Computed values

CoPS (space group P213, #198) | r²SCAN+rVV10 | bulk modulus: 164 GPa